Calculated properties

Nb3Co3Ge2Si (space group P-62m) | PBEsol | lattice parameter a: 6.198 Å | lattice constant c: 3.667 Å | theoretical density: 8.561 g/cm^3 | mean NN distance: 2.440 Å | minimum first-shell coordination distance d_min of Co: 2.353 Å | d_max from Co to its first coordination shell: 2.890 Å
NaK2Cl3 (space group P-3m1, #164), (0001) biaxial strain, ε = -1.2% | PBE | volume per atom: 28.6 Å³/atom
tetragonal WO3 (space group P4/nmm, #129), +2.25% uniaxial deformation along [001] | PBEsol (remark: without LO-TO splitting) | ω_max(Γ): 1039 cm⁻¹
Ge4Si (space group Imma, #74) | PBE | volume per atom: 23.2 Å³/atom
cubic NiRbF3 | RPBE | isotropic shear modulus μ (Hill approximation): 39.35 GPa | Hill-averaged Young's modulus: 99.21 GPa | maximum zone-centre vibrational frequency of the computational cell: 413.7 cm⁻¹ | highest spin magnetic moment among all atomic sites: 1.612 μB | νH: 0.261 | aggregate compressional wave velocity VP: 5.176 km/s
ZrWO5 (space group Amm2) | SevenNet-0 (machine-learned potential) | softest optical mode frequency at q = 0 (negative if unstable): -95.93 cm⁻¹
ScInZn2O5 (space group P63/mmc, #194), using the Zn2InGaO5 cell parameters | PBEsol | calculated direct band gap: 1.800 eV
Al3GaP2As2 (space group R3m, #160) | PBE0 | calculated electronic band gap: 2.61 eV